Q: What does r2SCAN give for ScRhO3 (P2_1/c)?
A: The formation energy per atom is -2.37 eV atom⁻¹.

Q: What does r2SCAN give for YScN2 (P4/mmm)?
A: The formation energy per atom is -1.97 eV atom⁻¹.

Task: estimate the r²SCAN+U+rVV10 result for Ni2(SeO3)(SeO4) (Cm).
Answer: formation energy per atom -0.87 eV atom⁻¹

Q: What does r2SCAN give for MnCoPt6 (P4/mmm)?
A: The formation energy per atom is -0.32 eV atom⁻¹.

Q: What does r2SCAN give for EuAu5Ga (I-4m2)?
A: The formation energy per atom is -0.46 eV atom⁻¹.

Q: What does r2SCAN give for Rb3Na2ScF9 (P-3m1)?
A: The formation energy per atom is -3.16 eV atom⁻¹.

Task: estimate the r²SCAN+U result for Pr3Mn2Sb3O14 (R-3m).
Answer: formation energy per atom -2.56 eV atom⁻¹

Q: What does r2SCAN give for Ni2CuIn (Pmmn)?
A: The formation energy per atom is -0.06 eV atom⁻¹.

Q: What does r2SCAN give for La3Ir4Sn4 (I-43m)?
A: The formation energy per atom is -0.65 eV atom⁻¹.

Q: What does r²SCAN+U give for Sr2ScWO6 (P-1)?
A: The formation energy per atom is -3.18 eV atom⁻¹.

Q: What does r²SCAN+U give for La3PuO6Cl3 (P2_1)?
A: The formation energy per atom is -3.21 eV atom⁻¹.

Task: estimate the r2SCAN result for YAu2ZnAl2 (P-3m1).
Answer: formation energy per atom -0.59 eV atom⁻¹